{"compound": "bixbyite In₂O₃", "system": "silver incorporated on the indium sublattice (AgIn), in its lowest form at each charge", "method": "DFT-HSE06", "remark": "the supercell may bias an open shell's anisotropy; not checked against measurements", "transition level above the valence band top at a hydrostatic volume change of -1.5% (0/-1) [eV]": 1.982, "transition level above the valence band top at a hydrostatic volume change of +1.5% (0/-1) [eV]": 1.883, "transition level above the valence band top at -2% biaxial strain in the (001) plane in the most favourable orientation (0/-1) [eV]": 1.959, "transition level above the valence band top at +2% biaxial strain in the (001) plane in the most favourable orientation (0/-1) [eV]": 1.855, "transition level above the valence band top at -1% strain under uniaxial stress along [110] in the most favourable orientation (0/-1) [eV]": 1.979, "transition level above the valence band top at +1% strain under uniaxial stress along [110] in the most favourable orientation (0/-1) [eV]": 1.959}
{"compound": "the reaction CH3CH2CH* → CH3CH2C* + H* on Si-terminated HfSi(210) (axes b < c < a)", "method": "harmonic transition-state theory on RPBE//rev-vdW-DF2", "log10 of the forward rate constant in s⁻¹ (200 °C)": 2.9, "log10 of the forward rate constant in s⁻¹ (300 °C)": 4.7, "log10 of the forward rate constant in s⁻¹ (400 °C)": 6.0, "log10 of the backward rate constant in s⁻¹ (300 °C, per site at unit coverages)": 7.4}
{"compound": "elementary step H₂* → 2H* on Mo(321) with an I precoverage of 6.3 × 10¹⁴ atoms/cm²", "system": "1.11 nm² cell", "method": "rev-vdW-DF2", "remark": "not checked against measurements; an adsorbed state may be short-lived", "reaction energy (each species adsorbed separately) [eV]": -1.15}
{"compound": "zinc-blende AlAs", "space_group": "F-43m", "system": "B on As's site, neutral, 2 unpaired electrons", "method": "DFT-r2SCAN", "remark": "rough, as its electronic state depends on the k-points", "distance from B to Al (the nearest Al) [Å]": 2.12, "distance from B to Al (the 2nd to 4th nearest Al) [Å]": 2.20}
{"compound": "gaseous Sn(SiH3)", "system": "name: (silyl)tin", "method": "G0W0@ωB97X-D3(BJ)//ωB97X-D3(BJ)", "remark": "not checked against measurements", "binding energy of occupied level 1 (counted from the highest, with levels of like energy grouped) [eV]": 7.2, "binding energy of occupied level 2 (counted from the highest, with levels of like energy grouped) [eV]": 8.5, "binding energy of occupied level 3 (counted from the highest, with levels of like energy grouped) [eV]": 8.8, "binding energy of occupied level 4 (counted from the highest, with levels of like energy grouped) [eV]": 12.3, "binding energy of occupied level 5 (counted from the highest, with levels of like energy grouped) [eV]": 13.6, "binding energy of occupied level 6 (counted from the highest, with levels of like energy grouped) [eV]": 14.4}
{"compound": "AlCl₃ + NiCl₂ → AlCl₄ + NiCl reaction with all species adsorbed on Al-terminated NiAl(100)", "method": "harmonic transition-state theory on r2SCAN+rVV10//rev-vdW-DF2", "remark": "the same calculation in rev-vdW-DF2 missed its lab check on barriers; close to its periodic image, so may depend on the cell's size", "log10 of the forward rate constant in s⁻¹ (200 °C, per site at unit coverages)": 3.6, "log10 of the forward rate constant in s⁻¹ (300 °C, per site at unit coverages)": 5.2, "log10 of the forward rate constant in s⁻¹ (400 °C, per site at unit coverages)": 6.3, "log10 of the backward rate constant in s⁻¹ (300 °C, per site at unit coverages)": 8.4}
{"compound": "iodine loss from adsorbed SiHI₂ (SiHI₂* → SiHI* + I*) on the Si/Ti-terminated C54-TiSi₂(131) slab with bulk axes a < b < c", "method": "RPBE//rev-vdW-DF2", "remark": "not checked against measurements", "reaction energy (each species adsorbed separately) [eV]": -0.86}
{"compound": "(0001) surface of cobalt carrying 1.2 F per nm² on the terrace", "system": "etch step *Co + *F → CoF(g) (the Co is an adatom, and takes F from the terrace), 0.84 nm² cell", "method": "RPBE//r2SCAN+rVV10", "remark": "not checked against measurements; its electronic state is in doubt; the open-shell product is less sure", "desorption energy of the gaseous product (from its lowest adsorbed form found) [eV]": 3.26}
{"compound": "trigonal Ni₂Al₃", "space_group": "P3̄m1", "system": "magnesium incorporated on the aluminum sublattice (MgAl), the lowest of the inequivalent sites", "method": "DFT-r2SCAN", "Bader charge of Mg [e]": 1.57, "magnetic moment of Mg [μB]": 0, "relaxation volume [Å³]": 4.3, "shortest Mg-Ni distance [Å]": 2.50, "shortest Mg-Al distance [Å]": 2.74}
{"compound": "tetragonal Ta", "space_group": "P4₂/mnm", "system": "Mnᵢ diffusion", "method": "DFT-r2SCAN", "remark": "not checked against measurements", "solution energy at the highest saddle (against bulk Mn) [eV]": 3.42}
{"compound": "trigonal Nb₂N", "space_group": "P3̄1m", "system": "platinum incorporated on the niobium sublattice (PtNb), rich limits set by the pure elements or spontaneous vacancies, ignoring other compounds", "method": "DFT-r2SCAN", "remark": "not checked against measurements", "solution energy (Nb-rich, Pt from bulk Pt) [eV]": 2.40, "solution energy (N-rich, Pt from bulk Pt) [eV]": 0.82}
{"compound": "the reaction HCOOH* → HCOO* + H* on Ir(211) precovered with 1.6 hfac per nm²", "system": "1.82 nm² cell, hfac: hexafluoroacetylacetonate", "method": "harmonic transition-state theory on rev-vdW-DF2", "remark": "this method missed its lab check on clean surfaces' barriers", "log10 of the forward rate constant in s⁻¹ (200 °C)": 10.1, "log10 of the forward rate constant in s⁻¹ (300 °C)": 10.6, "log10 of the forward rate constant in s⁻¹ (400 °C)": 10.9, "log10 of the backward rate constant in s⁻¹ (300 °C, per site at unit coverages)": 2.9}